DFT results

crystal & space group & case & method & remark & result \\
\hline
amorphous ternary oxide containing indium and gallium in a mole ratio of 1 to 2 & - & O atom (bonded to 1 In and 2 Ga; 3.09 Å from the defect) at interstitial H (charge -1; as a hydroxyl; nearest metals Ga at 2.4 Å, Ga at 2.5 Å, Ga at 2.8 Å, In at 2.9 Å and In at 3.2 Å) & r2SCAN & not checked against measurements; a learned potential made the glass; metals trap two of the electrons, and in HSE06 such forms are almost never as stable as charge +1; includes a lasting rearrangement of the glass; without the cell's charged background, about 0.2 eV higher per unit of positive charge; with the core hole its sign may differ & initial-state ΔBE(O 1s) vs. the O mean in the defect-free film -0.30 eV; O 1s binding energy shift without final-state effects, relative to the same atom in the absence of the defect -0.18 eV \\
amorphous ternary oxide containing indium and zinc in a mole ratio of 2 to 1 & - & O atom (bonded to 4 In at 2.11 to 2.25 Å), melt-quench model no. 3, without defects & HSE06 on r²SCAN geometries & such values missed their lab check; a learned potential made the glass & C_Q(¹⁷O) -2.01 MHz \\
initially bare monoclinic HfO2(-111), then modified (O replaced by 2 F: 5.3 per nm²) & - & recoil ejection of HfF from the surface, kick along the outward normal to the group HfF as a whole, which has 3 Hf-O and 4 Hf-F bonds to the surface and whose Hf lies 1.86 Å below the highest atom, 1.31 nm² cell at 0 K, one trajectory after a recoil of 20.54 eV, the departing fragment being the kicked atoms with any ligands that hung on them, less any that have broken away & r²SCAN molecular dynamics & may be off, as the trajectory didn't conserve energy well & kinetic energy associated with the fragment's normal velocity at 113.55 fs 3.54 eV; kinetic energy associated with the fragment's normal velocity at 142.77 fs 2.99 eV; kinetic energy associated with the fragment's normal velocity at 171.8 fs 3.55 eV; kinetic energy associated with the fragment's normal velocity at 198.38 fs 2.30 eV; kinetic energy associated with the fragment's normal velocity at 234.59 fs 2.22 eV \\
Pbcn ZrO$_{2}$ (100) slab in vacuum (6 cation layers) & - & indexed with a = 5.0 Å, b = 5.6 Å, c = 5.2 Å, 1 × (O → NH) per 29 Å² on each surface & PBEsol on r²SCAN+rVV10 geometries & not checked against measurements & energy of the parent bulk crystal relative to the bulk monoclinic (P21/c) phase 159.5 meV per cation \\
AlNi & Pm$\bar{3}$m, #221 & K$_{\mathrm{Al}}$, element-rich limits at μ$_{i}$ = μ$_{i}$(pure element) or where a vacancy formation energy reaches zero, other compounds neglected & optB86b-vdW on r²SCAN geometries & not checked against measurements & defect formation energy of dissolved K, Ni-rich chemical potentials, bulk K reference 4.38 eV; defect formation energy of dissolved K, Al-rich chemical potentials, bulk K reference 5.44 eV \\
Ge(111) surface with each topmost Ge atom bonded to one Br atom & - & etch step (*Ge)3GeBr + HF(g) → (*Ge)2GeBrF + *GeH (HF breaking the Ge-Ge back bond), 1.25 nm² surface cell & transition-state theory on r²SCAN+rVV10 & this method missed its lab check on barriers; a higher saddle may lie on the way; other bonds change too & base-10 logarithm of the reaction rate in s⁻¹ per unoccupied site, starting from the gaseous reactant at 1 Torr and 25 °C -38.2; base-10 logarithm of the reaction rate in s⁻¹ per unoccupied site, starting from the gaseous reactant at 1 Torr and 250 °C -20.4; base-10 logarithm of the reaction rate in s⁻¹ per unoccupied site, starting from the gaseous reactant at 1 Torr and 600 °C -10.8; log10 of the rate constant in s⁻¹ for passage from the adsorbed state through the TS at 25 °C -32.9; log10 of the rate constant in s⁻¹ for passage from the adsorbed state through the TS at 250 °C -13.9 \\
orthorhombic Bi$_{2}$O$_{9}$SrTa$_{2}$ & Cmc2$_{1}$, #36 & Li$_{\mathrm{i}}$ & r²SCAN with HSE06 band edges + a hydrogenic model with r²SCAN's band mass & a lower state may be missing; the host's gap is unsure & transition level ε(+1/0) measured from the VBM 3.77 eV; transition level ε(+1/0) measured down from the CBM 0.00 eV \\
CH$_{3}$CHOH* on dmbd-precovered Ru(0001) (1.3 dmbd/nm²) & - & 1.59 nm² cell, dmbd: 2,3-dimethylbutadiene & optB88-vdW//rev-vdW-DF2 & the same calculation in rev-vdW-DF2 missed its lab check on clean surfaces & reaction energy to form it from the gases CH$_{4}$, H$_{2}$O and H$_{2}$ 1.31 eV \\
bare Si0.5Ge0.5(100), with buckled dimers (p(2×2)) & - & C atom (bonded to 3 H and N; one of 6 alike) of intact adsorbed HfCp(NMe2)3, coverage 0.82 per nm² & r²SCAN on r²SCAN+rVV10 geometries & one random arrangement of the alloy; partly dissociated, with a bond stretched by over 18%; at best metastable, as a reacted form is lower & ground-state partial charge on C from Bader analysis 0.42 e; Bader charge on C in the core-hole state, including the charge of the hole -0.75 e; screening electrons gained by the adsorbate with the core hole (Bader count, which overstates charge transfer) 0.13; range of initial-state C 1s core-level shifts among like atoms (max − min) 0.58 eV \\
AlN & P6$_{3}$mc, #186 & lithium interstitial at a perfect basal screw dislocation with b = 1/3⟨11-20⟩, Burgers vector 1/3⟨11-20⟩, line along ⟨11-20⟩, core structure: shuffle set, in the middle of a six-membered ring, one defect per 12.4 Å of line & r2SCAN & - & d$_{NN}$(Li) at the dislocation core, q = +1 1.92 Å; Löwdin Q(Li), core site, charge state +1 0.84 e; distance of the lowest-energy site from the dislocation core centre, charge state +1 3.3 Å; percentage excess in Voronoi volume, in the pristine core, at its preferred site in charge state +1 1.2 % \\
otherwise H-passivated (111) surface of Si & - & band of the Si-Cl stretch of Cl bonded to Si (one mode per cell) at the reacting site after the step SiHCl3(g) → SiHCl2* + Cl* (at two neighbouring top atoms (bare Si and bare Si)), cell area 1.2 nm² & PBEsol & the product may have lower forms & band position (harmonic approximation) 509 cm⁻¹ \\
In$_{2}$O$_{3}$ in the amorphous phase & - & O atom (neighbours In at 2.06 Å (which has 4 O), In at 2.10 Å (5 O), In at 2.21 Å (6 O); 2.65 Å from the defect) at an O vacancy (charge +2; the missing O was bonded to 3 In; nearest metals In at 2.1 Å, In at 2.2 Å, In at 2.5 Å, In at 3.4 Å and In at 3.8 Å) & r²SCAN ΔSCF & not checked against measurements; a learned potential made the glass; without the cell's charged background, about 0.2 eV higher per unit of positive charge & O 1s core-level binding energy shift relative to the O average in the defect-free film 0.29 eV \\